First-principles data

[LAK with a full core hole on r²SCAN geometries] amorphous gallium zinc oxide with an atomic Ga:Zn ratio of 2:1, O atom (neighbours Ga at 1.85 Å (which has 4 O), Ga at 1.87 Å (3 O), Zn at 2.17 Å (6 O); 2.92 Å from the defect) at an O vacancy (charge 0; the missing O was bonded to 2 Ga and 1 Zn; nearest metals Ga at 1.5 Å, Ga at 1.7 Å, Zn at 2.2 Å, Ga at 3.2 Å and Ga at 3.3 Å), spectral broadening 1 eV, measured ZnO peak used as the energy calibration standard (remark: not checked against measurements; a learned potential made the glass): X-ray absorption cross-section σ at O K-edge peak 1 of 2 = 0.86 Mb, O K-edge XAS peak cross-section (peak 2 of 2) = 0.57 Mb
[DD-PBE0 on HSE06 geometries] rutile titanium dioxide (P4₂/mnm), vanadium incorporated on the titanium sublattice, charge -1, spin 1, about D2h symmetry, nucleus: Ti with 6 O at 1.89 to 2.00 Å, 2.92 Å from the atom with the most spin, mean of 2 alike (remark: not checked against measurements): ⁴⁷Ti quadrupolar coupling constant = 18.4 MHz
[LAK with a full core hole on r²SCAN geometries] amorphous indium zinc oxide with an atomic In:Zn ratio of 2:1, O atom (neighbours In at 2.11 Å (which has 5 O), In at 2.13 Å (5 O), In at 2.32 Å (5 O), In at 2.33 Å (6 O)), non-defective cell, melt-quench realization 3, spectrum broadened by 1 eV, photon energies calibrated using the experimental ZnO peak (remark: not checked against measurements; a learned potential made the glass): X-ray absorption cross-section σ at O K-edge peak 1 of 2 = 1.28 Mb, O K-edge XAS peak cross-section (peak 2 of 2) = 0.42 Mb
[r²SCAN+rVV10] (0001) slab in vacuum with 6 cation layers cleaved from bulk wurtzite AlN (space group P6_3mc), 2×2 supercell, 1 N³⁻ per 33 Å² cell moved from the −P face to the +P face (remark: not checked against measurements; unsure, as the film's gap is nearly or fully closed in r2SCAN+rVV10; the bare film is only metastable): (E − E_bare)/N for N charge pairs placed on the film's surfaces = -1.665 eV
[HSE06] rutile germanium dioxide (P4₂/mnm), cobalt incorporated on the germanium sublattice, charge -2, spin 3/2, about D2h symmetry, nucleus: O with 2 Ge at 1.81 Å and 1 Co at 2.01 Å, 2.01 Å from the atom with the most spin, mean of 2 alike: smallest-magnitude principal value of the ¹⁷O hyperfine tensor = -18.9 MHz, intermediate-magnitude principal value of the ¹⁷O hyperfine tensor = -20.9 MHz, principal component of A(¹⁷O) with the largest absolute value = -25.7 MHz, core-polarization contribution to the ¹⁷O isotropic hyperfine coupling constant = 1.25 MHz
[ωB97X-D3(BJ)] gaseous Cu(CH3N(CH3)NH)(acac), acac: acetylacetonate: dipole moment = 5.28 D
[HSE06] monoclinic HfO2 (P21/c), Lu on Hf's site next to Zr on Hf's site, charge 0, spin 1/2, about C1 symmetry, nucleus: O with 3 Hf at 2.04 to 2.17 Å, 2.7 Å from the atom with the most spin: smallest-magnitude principal value of the ¹⁷O hyperfine tensor = 0.80 MHz, intermediate-magnitude principal value of the ¹⁷O hyperfine tensor = 1.27 MHz, principal component of A(¹⁷O) with the largest absolute value = -36.0 MHz, core-polarization contribution to the ¹⁷O isotropic hyperfine coupling constant = 10.4 MHz
[PBEsol with a finer k-mesh on r²SCAN+rVV10 geometries] a shorted capacitor of wurtzite ZnO (0001) between IrAl(110) electrodes, 8 cation planes thick, CsCl-type IrAl strained to fit the film, abrupt single-domain model (remark: the same calculation in r2SCAN+rVV10 missed its lab check; the electrode is strained by up to 6.5%; an electrode reconstructed; a band edge is near the Fermi level in r2SCAN+rVV10, so carriers may spill into the film; includes any change in the interface's bonding): electron barrier change ΔΦ_n upon polarization switching (away from the electrode minus toward it) = -0.29 eV
[r²SCAN] ordinary Si–N bond near the interface between the Si₃N₄ film and the polar surfaces of Al₀.₂₅Ga₀.₇₅N, 1.1 Å into the amorphous Si3N4 from interface 2, the N face, (000-1), of Al0.25Ga0.75N against Si3N4, total charge 0, reaction: Si-N + H2O → Si-OH + H-N (remark: one path at one site in one model; the bonds that change differ from those named; an end point may not be fully relaxed; may include a change elsewhere in the stack; more than one step, with one saddle converged; the path dips below its end; only H's modes are counted, with one too many at the saddle; not checked against measurements): zero-point energy contribution to the forward reaction barrier for hydrogen (¹H) = -0.013 eV, change in forward barrier height due to zero-point energy, deuterated = -0.010 eV, change in reverse barrier height due to zero-point energy, H case = 0.004 eV, ZPVE correction to the reverse reaction barrier with D = 0.003 eV, ΔZPE of reaction for H = -0.017 eV, ΔE_ZPE (reaction, D) = -0.012 eV
[harmonic transition-state theory on rev-vdW-DF2] SiH₂I₂(ads) → SiHI₂(ads) + H(ads) on Si-terminated TaSi₂(101̄2), CH₃-precovered at 7.9 nm⁻², surface cell area 1.53 nm² (remark: this method missed its lab check on clean surfaces' barriers; the surface itself rearranges; an adsorbed state may be short-lived; it may split as it lands; the layer has a lower arrangement that the search missed; the saddle is mainly another motion than the bond's breaking): lg(k_fwd/s⁻¹) at 200 °C = 6.0, lg(k_fwd/s⁻¹) at 300 °C = 7.1, lg(k_fwd/s⁻¹) at 400 °C = 7.9
[HSE06 on r²SCAN+rVV10 geometries] tetragonal (P42/nmc) phase of Hf₀.₅Zr₀.₅O₂ doped with Sr on 3.12% of cation sites, with 1.56% of the O sites vacant for charge compensation, Zr₁₆Hf₁₅SrO₆₃ SQS supercell, one configuration, matched to the polar phase's (111) plane at +2% biaxial strain, own lowest-energy orientation (remark: not checked against measurements; the tetragonal cell is distorted, and is tetragonal only on average): highest occupied level relative to that of the polar Pca2_1 film, aligned at the anions = -0.04 eV, CBO with respect to the polar Pca21 film, aligned at the anions = 0.49 eV
[harmonic transition-state theory on RPBE//rev-vdW-DF2] the reaction Ti(CH3)2Cp2* → Ti(CH2)(CH3)Cp2* + H* on Si/Ti-terminated Ti5Si3(0001) (remark: the program warned about an electronic state; only an estimate, as no saddle converged): lg(k_fwd/s⁻¹) at 200 °C = 2.0, lg(k_fwd/s⁻¹) at 300 °C = 3.9, lg(k_fwd/s⁻¹) at 400 °C = 5.3, log10 of the reactive uptake coefficient per gas-surface collision at T = 300 °C = -13.0